Simulation summary

According to B3LYP-D4/C-PCM, the aqueous cleavage of the Si-F bond of Si(OH)F2-F by water (helped by HF) (3 further explicit waters, etchant at 1 mol/L, associative path) (remark: this method missed its lab check) has a Gibbs energy rise at 25 °C (between the two points that set ωB97M-V's barrier) of 48.0 kJ/mol.
At the LAK on r2SCAN geometries level, interstitial H (charge 0; as H on metal; nearest metals Ga at 1.8 Å, Zn at 2.6 Å, Zn at 2.7 Å, Ga at 2.7 Å and In at 3.1 Å) in non-crystalline In–Ga–Zn oxide with [In]:[Ga]:[Zn] = 5:1:6 (remark: not checked against measurements; a learned potential made the glass; this form is never the stable one in HSE06) shows a standard deviation of the whole ESR pattern from In, Ga and H hyperfine splittings of 18.2 mT, a standard deviation of the whole ESR pattern from In, Ga and H hyperfine splittings (without the nucleus that adds most) of 8.6 mT and a participation ratio of the spin (as a share of a cell of about 160 atoms) of 0.022.
At the r2SCAN+rVV10 level, B1-phase GaN with Hf occupying 18.8% of the cation sites and 6.25% of the cation sites vacant for charge compensation (fully relaxed Ga36Hf9N48 supercell, one special quasi-random structure) (remark: this method missed its lab check) shows an energy relative to the wurtzite phase of 418.4 meV per formula unit.
According to r2SCAN on HSE06 geometries, a Ti interstitial defect (Ti_i) in 4H-silicon carbide (4H polytype, charge +2, spin 1, about C3v symmetry, nucleus: C with 4 Si at 1.88 to 1.89 Å, 4.81 Å from the atom with the most spin, mean of 6 alike) (remark: in a test radical the isotropic part was over 25% off the all-electron value) has an isotropic ¹³C hyperfine coupling a of 2.92 MHz and an axial ¹³C hyperfine coupling b (A∥ = a + 2b) of 0.29 MHz.
At the scalar-relativistic MP2 level, an isolated pair of neutral Ni and Cd atoms (lowest electronic state found, relative to the separate atoms) (remark: not checked against measurements) shows an interaction energy (1.8 Å apart) of 3.720 eV, an interaction energy (2 Å apart) of 0.893 eV, an interaction energy (2.2 Å apart) of -1.054 eV and an interaction energy (2.4 Å apart) of -0.492 eV.
According to r²SCAN, an O atom (bonded to 2 Ga and 1 Zn; 2.91 Å from the defect) at an O vacancy (charge 0; the missing O was bonded to 1 In, 1 Ga and 1 Zn; nearest metals Zn at 1.4 Å, Ga at 1.7 Å, In at 1.9 Å, Zn at 2.8 Å and Zn at 3.4 Å) in low-density amorphous InGaZnO4 (5.53 g/cm³) (remark: such values missed their lab check; a learned potential made the glass) has a quadrupole coupling C_Q of ¹⁷O of 5.70 MHz and a field-gradient asymmetry η of 0.32.
At the r2SCAN+rVV10 level, P on Sb's site in free-standing monolayer antimonene (buckled honeycomb) shows a most stable charge with Fermi level in mid gap of 0.00 e.
At the HSE06 level, N-site As (As_N) in β-silicon nitride (charge -1, spin 1/2, on the N site with 3 Si at a mean 1.74 Å, about C1 symmetry, nucleus: Si with 4 N at 1.72 to 1.80 Å and 1 Si at 2.44 Å, 2.44 Å from the atom with the most spin) (remark: this charge is never the stable one; the isotropic part lacks core polarization) shows an isotropic ²⁹Si hyperfine coupling a of -33.7 MHz and an axial ²⁹Si hyperfine coupling b (A∥ = a + 2b) of -16.9 MHz.
At the transition-state theory with Eckart tunneling on ωB97M-V//ωB97X-D3(BJ) level, the gas-phase silylation CoCp(CO)2 + SiH4 → Co(SiH3)(CO)2 + CpH (remark: not checked against measurements; needs a change of spin, so may be far slower) shows a log10 of the rate constant in cm³ molecule⁻¹ s⁻¹ (100 °C, triplet path, high-pressure limit) of -35.6, a log10 of the rate constant in cm³ molecule⁻¹ s⁻¹ (200 °C, triplet path, high-pressure limit) of -30.5, a log10 of the rate constant in cm³ molecule⁻¹ s⁻¹ (300 °C, triplet path, high-pressure limit) of -27.2 and a log10 of the rate constant in cm³ molecule⁻¹ s⁻¹ (400 °C, triplet path, high-pressure limit) of -24.9.
According to HSE06 on r2SCAN geometries, GaN (P63mc) with Be on 6.25% of the Ga sites (2.7×10²¹ cm⁻³) (periodic array of neutral dopants, at the undoped r2SCAN lattice, no spin-orbit coupling) (remark: not checked against measurements) has a Fermi level below the valence band edge (undoped host with as many holes in rigid bands) of 0.280 eV and a density of states at the Fermi level (undoped host with as many holes in rigid bands) of 1.5e+22 per eV per cm³.
According to rev-vdW-DF2 on r2SCAN+rVV10 geometries, one HCl molecule in organosilicate glass (SiCOH) with CH3/Si = 2/3 (Si27C18O45H54 model) (remark: not checked against measurements; the glass is a bond-switching model) has a solution energy at the lowest site (from the free gas, negative if bound, median over 5 cells) of -0.41 eV.
At the ωB97M-V//r2SCAN+rVV10 level, the etch reaction AlF3(s) + 3 NH3(g) → Al(NH2)3(g) + 3 HF(g) of AlF3 bulk (R-3c) (remark: only r2SCAN+rVV10 has a lab check's verdict) shows an overall reaction energy per atom removed of 6.19 eV.
According to r2SCAN molecular dynamics, one impact of a neutral 5 eV Ar atom on (0001) surface of graphite (projectile launched 45° from the normal, aimed to miss one top-layer carbon atom by 1.90 Å and another by 0.92 Å, 0 K substrate, depths taken from the highest host atom, negative above it) (remark: one trajectory, not a mean) has a depth of the projectile (at 1.3 fs) of -3.41 Å, a depth of the projectile (at 15.6 fs) of -2.91 Å, a depth of the projectile (at 28.6 fs) of -2.49 Å, a depth of the projectile (at 44.2 fs) of -2.12 Å, a depth of the projectile (at 46.8 fs) of -2.08 Å and a depth of the projectile (at 62.4 fs) of -2.03 Å.
At the PBE0-D3(BJ)//ωB97X-D3(BJ) level, the gas-phase dissociative electron attachment e⁻ + Nb(NtBu)(NEt2)2 → Nb(NtBu)(NEt2) + NEt2⁻ (remark: not checked against measurements; a ground state's spin is unsure) shows a thermochemical threshold energy at 0 K of 3.19 eV.
According to rev-vdW-DF2, H overlayer of adatoms on Si-terminated TaSi2(10-12) (slab area 1.53 × 10⁻¹⁴ cm² per cell) (remark: the surface itself rearranges) has a work function (15.7 per nm²) of 4.63 eV, a mean Bader charge per adsorbate (15.7 per nm²) of -0.56 e, a work function (17.7 per nm²) of 4.69 eV, a mean Bader charge per adsorbate (17.7 per nm²) of -0.57 e, a work function (21.6 per nm²) of 4.69 eV and a mean Bader charge per adsorbate (21.6 per nm²) of -0.58 e.
According to r²SCAN, Ru on Au's site in Au (Fm-3m) (remark: the same calculation in PBEsol missed its lab check) has an isotropic principal value of the elastic dipole (positive if it expands the crystal) of -2.2 eV.
At the ωB97M-V//ωB97X-D3(BJ) level, the gas-phase reaction Si(CH3)2(N(CH3)2)2 + SiH(OSiH3)3 → SiH(CH3)2(N(CH3)2) + Si(OSiH3)3(N(CH3)2) (second reactant: a molecular model of a hydride; surface modeled: silica) (remark: not checked against measurements) shows an activation enthalpy at 298 K (from separated reactants, singlet path) of 92.8 kJ/mol.
According to CCSD(T)//ωB97X-D3(BJ), the gas-phase dissociative electron attachment e⁻ + PH(NMe2) → PH + NMe2⁻ (remark: not checked against measurements) has a thermochemical threshold energy at 0 K of 2.39 eV.
According to r2SCAN ΔSCF, a Ga vacancy (V_Ga) in ZB gallium arsenide (charge -3, atom: Ga with 4 As at 2.42 to 2.49 Å, 3.9 Å from the defect) (remark: such values missed their lab check, which had only other elements; one k-point can split like atoms by about 0.3 eV) has a core-level Ga 2p binding-energy shift (relative to the perfect crystal) of -0.83 eV, an initial-state part of the Ga 2p shift (relative to the perfect crystal) of -0.82 eV and a final-state (screening) part of the Ga 2p shift (relative to the perfect crystal) of -0.01 eV.
At the harmonic transition-state theory on optB88-vdW//rev-vdW-DF2 level, the reaction MoOCl4* + SiH3* → MoOCl3* + SiH3Cl* on Mo/Si-terminated tetragonal MoSi2(110) (remark: the same calculation in rev-vdW-DF2 missed its lab check on barriers; the barrier may be too low, as DFT didn't follow the whole path) shows a log10 of the forward rate constant in s⁻¹ (200 °C, per site at unit coverages) of 9.3, a log10 of the forward rate constant in s⁻¹ (300 °C, per site at unit coverages) of 9.9, a log10 of the forward rate constant in s⁻¹ (400 °C, per site at unit coverages) of 10.3 and a log10 of the backward rate constant in s⁻¹ (300 °C, per site at unit coverages) of 4.6.
At the ωB97M-V/SMD//B3LYP-D4 with no outer waters level, [Ga(CN)(H2O)5]²⁺(aq) (octahedral, singlet, ligand bound by 1 C; ligand, in any protonation state: cyanide) shows a HOMO energy of -12.157 eV, a LUMO energy (may be a diffuse state) of 0.249 eV, a continuum solvation energy of -1089.4 kJ/mol and a dipole moment (about the center of mass) of 18.68 D.
At the r²SCAN level, the oxygen vacancy near the interface between Al2O3 and As-terminated In0.5Ga0.5As(001) (1.0 Å into the amorphous Al2O3 from interface 1, the upper As-terminated (001) face of In0.5Ga0.5As against Al2O3, at a site bonded to 3 Al, Fermi level at the VBM of In0.5Ga0.5As, against O2 molecules) (remark: one site in one model; includes a wider rearrangement of the stack; not converged with the cell's size; not checked against measurements) shows a formation energy (charge 0) of 4.99 eV.
At the PBEsol level, TaSe3 (P21/m) (r2SCAN structure, axes b < a < c) (remark: without dispersion, so weakly bound layers or chains may lie too far apart) shows a product ρλ of resistivity and mean free path (constant mean free path, from the conductivity's mean over directions) of 95.3 ×10⁻¹⁶ Ω m².
According to RPBE on rescaled r2SCAN geometries, an unsupported nanowire of diameter 0.58 nm with its axis along [010], made of iridium monosilicide (#62) (longitudinal transport at 300 K, one 6-atom Ir3Si3 unit per period) (remark: not checked against measurements; its moments gain little, and may vanish with more k-points) has a ballistic conductance of 1.91 G₀, a ballistic conductance per cross-sectional area of 0.555 ×10¹⁵ S/m², a ratio to the bulk's ballistic conductance per area of 0.821, a ratio to the bulk's conductivity (at the same constant relaxation time) of 0.634 and a share of the ballistic conductance in the majority spin channel of 50 %.
According to r2SCAN+rVV10, the polar Pca2₁ phase of ZrO2 with 6.25 cat.% Co and compensating vacancies on 3.12% of O sites (fully relaxed Zr30Co2O62 supercell, one special quasi-random structure) has a density of 5.894 g/cm³ and an effective polar phonon frequency of 300 cm-1.
At the LAK + defect scattering theory level, off-center H on Al's site in Al3Zr (I4/mmm) (the 4c Al site, D023 structure) (remark: not checked against measurements) shows a residual resistivity in the dilute limit (averaged over directions) of 13.4 μΩ cm per at.%.
At the HSE06 ΔSCF on r2SCAN+rVV10 geometries level, a surface O atom (bonded to Al, and to Mo of the adsorbate; 0.7 Å above the adsorbate-free surface's top heavy atom) beside intact adsorbed MoF6 on bare, unpassivated (0001) surface of the α polymorph of Al2O3 (surface concentration Γ = 0.73 nm⁻²) (remark: its lab check passed, but had no case like this; partly dissociated, with a bond stretched by over 18%; at best metastable, as a reacted form is lower; a bond of the surface opens; less sure, as electrons probably drifted into a level that the hole pulls down) shows a core-level O 1s binding energy (from the vacuum level of the adsorbate-free surface, calibrated to one measured line) of 537.17 eV and a core-level O 1s binding-energy shift (relative to the substrate's own line) of 1.94 eV.
At the r²SCAN level, an In atom (neighbours O at 2.11, 2.11, 2.13, 2.13 and 2.18 Å; nearest metal Zn at 3.00 Å; 3.53 Å from the defect) at interstitial H (charge 0; as H on metal; nearest metals Zn at 1.7 Å, Zn at 2.1 Å, Zn at 2.5 Å, Zn at 2.8 Å and Zn at 3.1 Å) in amorphous In-Zn oxide (In:Zn = 1:3) (remark: a learned potential made the glass; the structure isn't a minimum in HSE06; this method's Ga and In couplings were 30 to 70% too small in two measured radicals; the isotropic part lacks core polarization; this form is never the stable one in HSE06) shows an isotropic ¹¹⁵In hyperfine coupling of -22.2 MHz, a principal ¹¹⁵In hyperfine value (smallest in size) of -21.5 MHz, a principal ¹¹⁵In hyperfine value (middle in size) of -22.1 MHz and a principal ¹¹⁵In hyperfine value (largest in size) of -22.9 MHz.
At the PBE0-D3(BJ)//ωB97X-D3(BJ) level, gas-phase abstraction from WOCl4 by SiCl3 to form WOCl3 and SiCl4 (remark: the same calculation in ωB97M-V missed its lab check on transition metals' reaction enthalpies; strong spin-orbit coupling is left out) shows a reaction enthalpy at 298 K of -160.1 kJ/mol.
According to RPBE//r2SCAN+rVV10, the reaction Sc* + 3 F* + 2 HCOOH(g) → Sc vacancy + ScF(HCOO)2(g) + 2 HF(g) at a top Sc atom (originally bonded to 5 F) on ScF3(100), fivefold site (periodic surface cell, 1.62 nm² in area) (remark: r2SCAN+rVV10 missed its lab check on which materials etch; the vacancy's form may be peculiar to r2SCAN+rVV10) has an overall reaction energy per atom removed of 4.55 eV.
At the HISS level, an N dangling bond (backed by two Si) near the interface of Si4O5N2 on Si(001) (4.6 Å into the amorphous Si4O5N2 from interface 2, total charge 0, reaction: N-H → bare N + H on a nearby anion) (remark: one path at one site in one model; not checked against measurements) shows a forward barrier of 2.90 eV, a reverse barrier of 0.60 eV and a reaction energy (final less initial state) of 2.30 eV.
At the r2SCAN+rVV10 level, a freestanding (111)-oriented HfO2 thin film 5 cation layers thick, cut from the ferroelectric orthorhombic Pca2_1 phase (ε_biaxial = -3%, 1 OH⁻(ads) on P+ and 1 H⁺(ads) on P− per cell of area 42 Å², polar axis ∥ [001]) (remark: not checked against measurements; sensitive to the arrangement of H; the k-mesh can miss a band edge) shows an ionisation energy (polarization's positive face) of 6.56 eV, an ionisation energy (polarization's negative face) of 6.53 eV, an electron affinity (polarization's positive face) of 1.89 eV, an electron affinity (polarization's negative face) of 1.85 eV and a computed band gap (counting any surface states) of 4.67 eV.